Calculated properties

a single aluminum vacancy near the interface of fully strained Al0.25Ga0.75N on (0001)-oriented GaN (6.1 Å into the Al0.25Ga0.75N from interface 2, the N face, (000-1), of GaN against Al0.25Ga0.75N, at a site bonded to 4 N, Fermi level at the VBM of GaN, against fcc Al) was studied in HSE06 (remark: one site in one model; a hybrid's energy for a metal is a doubtful reference; not checked against measurements), where its formation energy (charge 0) equals 9.72 eV, its formation energy (charge -1) equals 11.07 eV, its formation energy (charge -2) equals 12.82 eV and its formation energy (charge -3) equals 14.87 eV.